First-principles data

Compound & Symmetry & Case & Theory & Result & lab value \\
\hline
trigonal CdHgSeTe & P3m1 & - & PBE & density 6.453 g/cm^3; average nearest-neighbor distance 2.739 angstrom; a 4.555 angstrom; lattice parameter c 7.441 angstrom; average nearest-neighbor distance at the 4-coordinate Hg site 2.788 angstrom & - \\
rutile NbO2 & P42/mnm & at 6 GPa & r²SCAN & density 6.007 g/cm^3; average nearest-neighbor distance 1.988 angstrom; minimum distance from Nb to any other atom 1.988 angstrom & NbO2 (rutile type, P42/mnm) at ambient pressure: density = 5.9 g/cm³ \\
pyrochlore Bi$_{2}$Sn$_{2}$O$_{7}$ & - & uniaxial strain ε = +1% along [001] & PBE & density 8.171 g/cm^3; average nearest-neighbor distance 2.161 angstrom; shortest Bi–neighbor distance in the first coordination shell 2.331 angstrom; d$_{max}$ from Bi to its first coordination shell 2.631 angstrom; average strain perpendicular to the loading direction -0.284 % & - \\
half-Heusler TiNiGe & - & - & PBEsol & density 6.796 g/cm^3; average nearest-neighbor distance 2.423 angstrom; a 5.595 angstrom; average nearest-neighbor distance at the 4-coordinate Ge site 2.423 angstrom & TiNiGe (NiTiSi type, Pnma): density = 7.11 g/cm³ (293 K, X-ray density, X-ray diffraction) \\
cubic Rb$_{2}$CuInF$_{6}$ & Fm$\bar{3}$m & - & r²SCAN & density 4.861 g/cm^3; average nearest-neighbor distance 2.298 angstrom; a 8.586 angstrom; average nearest-neighbor distance at the 6-coordinate Cu site 2.190 angstrom & - \\
trigonal SnO$_{2}$ & P3$_{1}$21 & - & PBEsol & density 5.071 g/cm^3; average nearest-neighbor distance 1.957 angstrom; a 5.228 angstrom; lattice parameter c 6.256 angstrom; average nearest-neighbor distance at the 4-coordinate Sn site 1.963 angstrom & SnO2 (tetragonal, P42/mnm): density = 7 g/cm³ \\
orthorhombic PtRh$_{2}$Al$_{3}$ & Cmmm & - & PBE & density 9.576 g/cm^3; average nearest-neighbor distance 2.617 angstrom; a 4.118 angstrom; unit-cell parameter b 12.36 angstrom; lattice parameter c 3.284 angstrom; average nearest-neighbor distance at the 8-coordinate Pt site 2.652 angstrom & - \\
cubic VS$_{2}$ & Pa$\bar{3}$ & +2% biaxial strain parallel to (001) & PBEsol & density 3.895 g/cm^3; average nearest-neighbor distance 2.384 angstrom; shortest S–neighbor distance in the first coordination shell 2.384 angstrom; d$_{max}$ from S to its first coordination shell 2.691 angstrom; out-of-plane strain ε$_{⊥}$ for the (001) orientation -1.300 % & - \\